{"formula": "Bi4S2SeTe3", "sg": "Imm2", "xc": "r2SCAN meta-GGA", "density ρ [g/cm3]": 7.264, "mean nearest-neighbour (NN) spacing [Å]": 2.921, "lattice parameter a [Å]": 4.362, "length of lattice vector b [Å]": 6.095, "unit cell dimension c [Å]": 23.42, "average distance d_avg from Bi to the 6 nearest atoms [Å]": 3.162}
{"formula": "Cd2Hg3Se3Te2", "sg": "Cm", "case": "Br substituting for Se (site 3 of 3), 1 in 9", "xc": "r2SCAN meta-GGA", "lattice parameter a [Å]": 7.843, "length of lattice vector b [Å]": 4.531, "unit cell dimension c [Å]": 18.41, "average bond length at the dopant site (4 nearest neighbors) [Å]": 3.104, "ΔV/V (per-atom volumes) [%]": 2.039}
{"formula": "Pt2NiAl3", "sg": "R3m", "case": "In substituting for Al (site 1 of 3), 1 in 12", "xc": "PBEsol+SOC", "density of states within about 0.4 eV of the Fermi energy [states/eV per atom]": 0.527}
{"formula": "MgBe2Zn2S5 (magnesium beryllium zinc sulfide)", "sg": "R3m", "case": "(11-20) facet, t_film = 7.3 Å", "xc": "SCAN+rVV10", "remark": "doubtful: it includes the strain energy of another functional's geometry", "surface formation energy [J/m2]": 0.58}
{"formula": "intermetallic BaAu11Zn", "sg": "P-1", "case": "neutral N_i center, calculated in a cell of 26 atoms", "xc": "DFT (PBEsol)", "density of states within about 0.4 eV of the Fermi energy [states/eV per atom]": 0.296}
{"formula": "Rb2MnCu2Te4 (rubidium manganese copper telluride)", "sg": "C2/m", "case": "(110) facet, t_film = 7.6 Å", "xc": "r2SCAN meta-GGA", "work function φ [eV]": 4.38}
{"formula": "Mn5Fe", "sg": "P-6m2", "xc": "MEAM (force field)", "atomic volume [A^3/atom]": 12.5}
{"formula": "Mg2Cd2ZnS5", "sg": "Imm2", "xc": "vdW-DF2", "directionally averaged hole effective mass (harmonic mean) [m0]": 0.539}
{"formula": "Th2S2SeH2", "sg": "R-3m", "xc": "optB86b-vdW", "calculated bandgap [eV]": 2.55}
{"formula": "Ca2NbN3 (calcium niobium nitride)", "sg": "C2/c", "case": "(110) facet, t_film = 10.8 Å", "xc": "HSE06 hybrid DFT", "CBM depth below vacuum [eV]": 1.10}
{"formula": "Ir3Co", "sg": "Imm2", "case": "(100) surface, 4.0 Å film", "xc": "r2SCAN meta-GGA", "remark": "doubtful", "work function φ [eV]": 4.81}
{"formula": "NiCu6Al", "sg": "P4/mmm", "xc": "DFT (PBEsol)", "density of states within about 0.4 eV of the Fermi energy [states/eV per atom]": 0.379}
{"formula": "NbMoSe3Te", "sg": "P-3m1", "case": "S_Se center (site 3 of 3), 1 out of 18", "xc": "HSE06 hybrid DFT", "density of states within about 0.4 eV of the Fermi energy [states/eV per atom]": 0.346}
{"formula": "delta-Sb2Te", "case": "Br_Te center (3-fold site), 1 out of 12", "xc": "HISS", "density of states within about 0.4 eV of the Fermi energy [states/eV per atom]": 0.250}
{"formula": "CaPt2ZnSi", "sg": "P4/nmm", "case": "neutral Ca vacancy, 30-atom cell", "xc": "SOGGA", "density of states within about 0.4 eV of the Fermi energy [states/eV per atom]": 0.446}
{"formula": "intermetallic Zr2V3Pt(10-10)", "sg": "P6_3/mmc", "case": "t_film = 4.4 Å", "xc": "r2SCAN meta-GGA", "calculated bandgap [eV]": 0.00}
{"formula": "YMnGe (yttrium manganese germanide)", "case": "slab cut parallel to the (001) plane, roughly 14 angstroms thick, using the ordered phase's crystallographic axes, outermost yttrium atoms replaced by lanthanum", "xc": "HISS", "density of states within about 0.2 eV of the Fermi energy [states/eV per atom]": 0.312, "near-EF spin polarization [%]": -31.74, "largest local spin magnetic moment μ_spin [Bohr magnetons]": 4.038}
{"formula": "intermetallic V2RhPd2(110)", "sg": "I4/mmm", "case": "t_film = 5.7 Å", "xc": "HSE06 hybrid DFT", "density of states within about 0.2 eV of the Fermi energy [states/eV per atom]": 0.838}
{"formula": "intermetallic Zr3NbAl12", "sg": "P4mm", "case": "neutral v_Zr center (site 1 of 3), calculated in a cell of 64 atoms", "xc": "HSE06 hybrid DFT", "density of states within about 0.4 eV of the Fermi energy [states/eV per atom]": 0.228}
{"formula": "intermetallic Mg2Sc3Pd4", "sg": "P-3m1", "xc": "BEEF-vdW", "remark": "doubtful: it includes the strain energy of another functional's geometry", "enthalpy of formation [eV per atom]": -0.69}
{"formula": "WSTe", "sg": "F-43m", "case": "Br_S center, 1 out of 16", "xc": "DFT-LDA", "remark": "doubtful: the cells may differ in a second way, such as a distortion that only some of them made, so their differences needn't come from the stated change", "density of states within about 0.4 eV of the Fermi energy [states/eV per atom]": 0.644}
{"formula": "LuScS2Br2", "sg": "Pmm2", "case": "atomically thin sheet, layer count 2", "xc": "MS-B86bl", "electron effective mass [m0]": 1.19}
{"formula": "intermetallic LaRuNiGa2", "sg": "P4/nmm", "case": "neutral v_Ga center (4-fold site), relative to the pure elements, supercell of 30 atoms", "xc": "PET-OMAD-S (machine-learned potential)", "remark": "doubtful: the cell's symmetry or starting geometry may have kept it from a lower structure", "formation enthalpy [eV]": 1.31}
{"formula": "Sc4AlAs3Se3", "sg": "Pmm2", "xc": "DFT (PBEsol)", "atomic volume [A^3/atom]": 27.7}
{"formula": "Heusler NbRu2Al", "xc": "SCAN", "density of states within about 0.4 eV of the Fermi energy [states/eV per atom]": 0.063}
{"formula": "ScTlGeCl6", "case": "slab cut parallel to the (11-20) plane, roughly 10 angstroms thick, using the ordered phase's crystallographic axes, outermost chlorine atoms replaced by bromine", "xc": "r2SCAN meta-GGA", "calculated bandgap [eV]": 3.32}
{"formula": "SrPd3CuB (strontium palladium copper boride)", "sg": "P6/mmm", "case": "Fe_Pd center, 1 out of 18", "xc": "r2SCAN meta-GGA", "substitution energy [eV]": 1.51}
{"formula": "pyrite-type PdN2", "sg": "Pa-3", "xc": "HSE06 hybrid DFT", "remark": "doubtful: the k-points may have missed a band edge, or a crossing of bands", "calculated width of the largest electronic gap close to EF [eV]": 0.264, "calculated energy gap between occupied and unoccupied states [eV]": 0.264}
{"formula": "BeSnSb2 (beryllium tin antimonide)", "sg": "I-42d", "case": "(110) facet, t_film = 19.2 Å", "xc": "r²SCAN+D3(BJ)", "ionisation energy [eV]": 4.68}
{"formula": "BaH4O2Br2", "sg": "C2/c", "case": "neutral H vacancy (site 2 of 2), 36-atom cell", "xc": "DFT-LDA", "net magnetic moment of the simulation cell (spin only) [Bohr magnetons]": 1, "largest local spin magnetic moment μ_spin [Bohr magnetons]": 0.483}
{"formula": "Sc4ZrN5 (scandium zirconium nitride)", "sg": "Immm", "xc": "DFT (PBEsol)", "Debye characteristic temperature from elastic data [K]": 858.9}
{"formula": "Sr2GaGeN", "sg": "P2_1/m", "xc": "SOGGA11", "Hill shear modulus [GPa]": 30.08, "E_Hill [GPa]": 72.64, "VRH Poisson's ratio": 0.207, "longitudinal wave velocity of the polycrystalline aggregate [km s⁻¹]": 4.279, "shear sound speed (polycrystalline) [km s⁻¹]": 2.600, "Debye characteristic temperature from elastic data [K]": 293.5}